Calculated properties

Compound & Symmetry & Case & Theory & Remark & Result \\
\hline
(101̄1)-oriented rhombohedral Ti₃Nb₂Al₂ surface & R3̄m, no. 166 & 7.6 Å film & r²SCAN+rVV10 & - & density of states within about 0.2 eV of the Fermi level 1.250 states/eV per atom \\
(101̄1)-oriented rhombohedral Pd₂AuSn₄ surface & R3̄m, no. 166 & 7.5 Å film & HSE06 & doubtful: it includes the strain energy of another functional's geometry & surface energy 0.66 J/m² \\
rhombohedral Rb₂KAu₃Bi₂ & R3̄m, no. 166 & neutral Auᵢ defect, 32-atom cell, from the pure elements & PBEsol & doubtful & defect formation energy 1.06 eV \\
trigonal ordered NbWS₃.₅Te₀.₅ & P3m1, no. 156 & neutral Oᵢ defect, 36-atom cell & r²SCAN+D3(BJ)-ATM & - & density of states within about 0.4 eV of the Fermi level 0.360 states/eV per atom \\
tetragonal La₂Pd₂Te & P4/mbm, no. 127 & - & mBEEF & doubtful: it includes the strain energy of another functional's geometry & energy of formation -1.16 eV per atom \\
(101̄0)-oriented hexagonal HfCuZn surface & P6̄2m, no. 189 & 5.8 Å film & BLYP & - & work function 3.07 eV \\
tetragonal ordered YZn₂Ga₀.₅Al₁.₅ & P4̄m2, no. 115 & neutral V_Y defect, 30-atom cell, from the pure elements & PBEsol & - & defect formation energy 3.90 eV \\
tetragonal Pd₆NiAg & P4/mmm, no. 123 & neutral V_Pd defect (next to 4 Ni and 8 Pd), 32-atom cell, from the pure elements & PET-OMat-S (machine-learned potential) & - & defect formation energy 1.12 eV \\
(110)-oriented cubic Mn₂CoZn surface & F4̄3m, no. 216 & 8.0 Å film & r2SCAN & - & density of states within about 0.2 eV of the Fermi level 0.635 states/eV per atom; spin polarisation near the Fermi level -33.75 %; largest spin moment on one atom 3.888 μB \\
YNi2Al2 & I4/mmm & - & PET-OMat-S (machine-learned potential) & without LO-TO splitting & top optical phonon 376 cm⁻¹ \\
Hf7TiMo2Ir6 & C2 & - & MACE-MPA-0 (machine-learned potential) & - & volume 17.2 Å³ per atom \\
trigonal PbClI & P3m1, no. 156 & - & LDA & - & calculated smallest direct gap 2.445 eV \\
orthorhombic Mo₅RuAgAl & Pmm2, no. 25 & Si_Al defect, 1 in 4 & optPBE-vdW & doubtful: it includes the strain energy of another functional's geometry & substitution energy 0.08 eV \\
monoclinic Pb₃GeSe₄ & Pm, no. 6 & - & r²SCAN+rVV10 & - & energy of formation -0.37 eV per atom \\
monoclinic Ag₃SbTe₄ & C2/m, no. 12 & neutral Ag_Te defect (next to 4 Ag and 2 Sb), 24-atom cell, from the pure elements & PET-MAD-S 1.6 (machine-learned potential) & - & defect formation energy 0.77 eV \\
monoclinic ordered In₀.₆Ga₀.₄Te & C2/m, no. 12 & - & r2SCAN & - & energy of formation -0.32 eV per atom \\
Ni3Pd2Ag3 & C2 & - & PBEsol & - & volume 13.8 Å³ per atom \\
trigonal ordered Zr₀.₇₅Ti₀.₂₅Pd₃ & P3̄m1, no. 164 & - & HISS & - & calculated band gap 0.00 eV \\
monoclinic Cd₂ZnTe₃ & Pm, no. 6 & neutral V_Te defect (site 4 of 6), 24-atom cell & HSE12 & - & calculated widest gap near the Fermi level 1.598 eV; calculated gap between filled and empty levels 1.598 eV \\
TiAl & I41/amd & (001) surface, 6.6 Å film & PBEsol & - & surface energy 1.84 J/m² \\
Ag3Cd2BiO6 & C2/m & - & MACE-MPA-0 (machine-learned potential) & - & shear modulus (Hill average) 22.40 GPa; Young's modulus (Hill average) 61.67 GPa; Poisson's ratio (Hill average) 0.377; longitudinal speed of sound in a polycrystal 3.995 km/s; transverse speed of sound in a polycrystal 1.777 km/s; elastic Debye temperature 233.8 K \\
vanadium tetraphosphide & - & (001)-oriented film, about 8 Å thick, with Sb for the outermost P & MGGAC & - & density of states within about 0.2 eV of the Fermi level 0.366 states/eV per atom \\
monoclinic K₂YSbTe₄ & P2/m, no. 10 & neutral V_Y defect, 32-atom cell, from the pure elements & TM & doubtful: it includes the strain energy of another functional's geometry & defect formation energy 6.86 eV \\
InAl7P5As3 & Cm & neutral As vacancy (site 2 of 3), 32-atom cell, from the pure elements & optPBE-vdW & doubtful: it includes the strain energy of another functional's geometry & defect formation energy 2.94 eV \\
ScRuCoP2 & I-4m2 & (100) surface, 5.7 Å film & MS0 & - & density of states within about 0.2 eV of the Fermi level 0.653 states/eV per atom \\
hexagonal U₃Pd₂PtIn₃ & P6̄, no. 174 & - & optB88-vdW & doubtful: it includes the strain energy of another functional's geometry & energy of mixing from UPdIn and UPtIn in the P-62m structure -17.14 meV/atom \\
tetragonal NiNbGe₂ & P4/nmm, no. 129 & neutral Niᵢ defect, 32-atom cell & HSE06 & doubtful & net spin moment of the cell 6.215 μB \\
(110)-oriented cubic Ca₂PtPd surface & Fm3̄m, no. 225 & 7.3 Å film & optB88-vdW & doubtful & density of states within about 0.2 eV of the Fermi level 0.317 states/eV per atom \\
FeF2 & - & (001) film, about 10 Å thick, with Cl for the outermost F & LDA & - & net moment 1.33 μB per atom \\
Y5Cu4Ga & P4/mmm & - & PET-MAD-S 1.6 (machine-learned potential) & without LO-TO splitting & top optical phonon 169 cm⁻¹ \\
Ni₂InGa₂ & - & (101̄0)-oriented film, about 11 Å thick (on the ordered crystal's own axes), with Al for the outermost Ga & LDA & - & density of states within about 0.2 eV of the Fermi level 0.479 states/eV per atom \\
LiZrRhPb & F-43m & (110) surface, 9.2 Å film & rMS-RPBEl & - & ionization potential 2.90 eV \\